formula & symmetry & case & theory & remark & result \\
\hline
La2PdNiPb2 & P-6m2 & - & PET-OMat-S (machine-learned potential) & - & C44 29.86 GPa; VRH Poisson's ratio 0.357; v_L (polycrystal) 3.148 km s⁻¹; polycrystalline transverse sound velocity 1.483 km s⁻¹; Debye temperature (elastic) 169.3 K \\
Hf6ZrTiN2 & P4/mmm & - & SevenNet-l3i5 (machine-learned potential) & - & C44 25.26 GPa; VRH Poisson's ratio 0.378; v_L (polycrystal) 3.830 km s⁻¹; polycrystalline transverse sound velocity 1.696 km s⁻¹; Debye temperature (elastic) 216.7 K \\
Ti3NbCu3 & R3m & - & SevenNet-0 (machine-learned potential) & - & C44 24.77 GPa; VRH Poisson's ratio 0.440; v_L (polycrystal) 4.539 km s⁻¹; polycrystalline transverse sound velocity 1.486 km s⁻¹; Debye temperature (elastic) 202.6 K \\
Be₃S₄Te₂Zn₃ & P3m1 & - & PET-OMat-S (machine-learned potential) & - & C44 29.92 GPa; VRH Poisson's ratio 0.265; v_L (polycrystal) 5.183 km s⁻¹; polycrystalline transverse sound velocity 2.929 km s⁻¹; Debye temperature (elastic) 356.9 K \\
Li₂O₆SeSi & R3 & fixed Li₂SiTeO₆ cell & PET-OMat-S (machine-learned potential) & - & C44 11.12 GPa; VRH Poisson's ratio 0.231 \\
CdS₃Se₂Zn₄ & I4̄m2 & - & Stillinger-Weber (force field) & - & C44 28.56 GPa; VRH Poisson's ratio 0.334; v_L (polycrystal) 4.847 km s⁻¹; polycrystalline transverse sound velocity 2.421 km s⁻¹; Debye temperature (elastic) 289.1 K \\
AlAs₇Ga₄In₂ & R3m & - & PET-OMAD-S (machine-learned potential) & - & C44 27.11 GPa; VRH Poisson's ratio 0.280; empirical Vickers hardness estimate 4.696 GPa; v_L (polycrystal) 4.439 km s⁻¹; polycrystalline transverse sound velocity 2.453 km s⁻¹; Debye temperature (elastic) 280.8 K \\
Co₂ZnZr & Fm3̄m & - & PBEsol & - & C44 97.65 GPa; VRH Poisson's ratio 0.314; v_L (polycrystal) 5.706 km s⁻¹; polycrystalline transverse sound velocity 2.971 km s⁻¹; Debye temperature (elastic) 419.5 K \\
Co₇Ge₃Si & P6̄m2 & - & SevenNet-l3i5 (machine-learned potential) & - & C44 35.50 GPa; VRH Poisson's ratio 0.381; v_L (polycrystal) 5.238 km s⁻¹; polycrystalline transverse sound velocity 2.300 km s⁻¹; Debye temperature (elastic) 337.2 K \\
Cu₄EuSn₂ & I4/mcm & - & PET-OMat-S (machine-learned potential) & - & C44 29.39 GPa; VRH Poisson's ratio 0.351; v_L (polycrystal) 3.715 km s⁻¹; polycrystalline transverse sound velocity 1.778 km s⁻¹; Debye temperature (elastic) 225.3 K \\
Ni₇Zn & Fm3̄m & - & PBEsol & - & C44 139.3 GPa; largest on-site spin moment 0.457 Bohr magnetons; VRH Poisson's ratio 0.306; v_L (polycrystal) 6.067 km s⁻¹; polycrystalline transverse sound velocity 3.208 km s⁻¹; Debye temperature (elastic) 486.1 K \\
Fe₃Mn₂Pd₃ & R3̄m & - & PET-OMat-S (machine-learned potential) & not the ground state & C44 46.62 GPa; VRH Poisson's ratio 0.317; v_L (polycrystal) 4.555 km s⁻¹; polycrystalline transverse sound velocity 2.357 km s⁻¹; Debye temperature (elastic) 327.4 K \\
CrN₄Ti₄ & I4/m & - & PET-OMat-S (machine-learned potential) & - & C44 113.8 GPa; VRH Poisson's ratio 0.217; v_L (polycrystal) 8.071 km s⁻¹; polycrystalline transverse sound velocity 4.853 km s⁻¹; Debye temperature (elastic) 734.5 K \\
Cd2Hg2STe3 & R3m & - & SevenNet-l3i5 (machine-learned potential) & - & C44 10.87 GPa; VRH Poisson's ratio 0.345; v_L (polycrystal) 2.835 km s⁻¹; polycrystalline transverse sound velocity 1.379 km s⁻¹; Debye temperature (elastic) 142.2 K \\
CHfN₃Zr₃ & P4/mmm & - & PET-OMat-S (machine-learned potential) & - & C44 127.2 GPa; VRH Poisson's ratio 0.239; v_L (polycrystal) 7.148 km s⁻¹; polycrystalline transverse sound velocity 4.186 km s⁻¹; Debye temperature (elastic) 599.6 K \\
Ga5Al2As4Bi3 & R3m & - & PET-OMAD-S (machine-learned potential) & - & C44 23.26 GPa; VRH Poisson's ratio 0.286; v_L (polycrystal) 3.719 km s⁻¹; polycrystalline transverse sound velocity 2.037 km s⁻¹; Debye temperature (elastic) 227.1 K \\